First-principles data

When BaPbZr2O6 (Pmm2) is calculated with r²SCAN, the cell parameter a is 4.188 Å, the b is 8.370 Å, the c-axis lattice parameter is 4.221 Å, the calculated density is 6.990 g cm⁻³, the mean nearest-neighbour distance is 2.191 Å and the average distance from Pb to its 4 nearest neighbors is 2.533 Å.
We ran HSE06@PBE on the (010) surface plane of AgAlO2 (Pna21, orthorhombic) (3.4 Å film) and found that its ionization energy is 7.3 eV.
When the (111) surface plane of fluorite-type CoSi2 (18.4 Å film) is calculated with PET-OMat-S (machine-learned potential), the surface energy σ is 1.3 J/m2.
We ran r2SCAN+D3(BJ) on the (111) surface plane of Cu (4.2 Å film) and found that its electronic DOS in a window of about ±0.2 eV centered on the Fermi energy is 0.334 states/eV per atom.
We ran r2SCAN+D4 on Hg at the Al position (Hg_Al) (6-fold site) in InGaAl2O6 (Cm, monoclinic) (1 in 6) and found that its total magnetic moment per cell is 1 μ_B and its highest spin moment of any atom is 0.193 μ_B.
We ran r²SCAN on Pb at the Al position (Pb_Al) in AlP (I-4m2, tetragonal) (under -0.8% of biaxial strain in the (001) plane, 6.25% Pb) and found that its total magnetic moment per cell is 0.942 μ_B and its highest spin moment of any atom is 0.085 μ_B.
We ran PBE+SOC on a sheet of MoSTe (remark: doubtful) and found that its conduction band minimum below the vacuum level is 3.4 eV.
When KNaAg2Se2 (Cm, monoclinic) is calculated with SevenNet-0 (machine-learned potential), the volume per atom is 28 Å³ per atom.
We ran rev-vdW-DF2 on MoReS4 (Cc) and found that its volume per atom is 18 Å³ per atom.
When HfSnGe2O8 (Cm, monoclinic) is calculated with MACE-MPA-0 (machine-learned potential), the formation energy from the elements is -2.2 eV atom⁻¹.
When N at the O position (N_O) (2-fold site) in ZnWO4 (P2/c, monoclinic) (1 in 16) is calculated with LDA, the total magnetic moment per cell is 1 μ_B and the highest spin moment of any atom is 0.583 μ_B.
When TiSn2SSe5 (Cm, monoclinic) is calculated with PBE+D3(BJ), the cell parameter a is 13.31 Å, the b is 3.695 Å, the c-axis lattice parameter is 8.868 Å, the calculated density is 5.562 g cm⁻³, the mean nearest-neighbour distance is 2.601 Å and the interaxial angle β in the conventional cell is 102.8 °.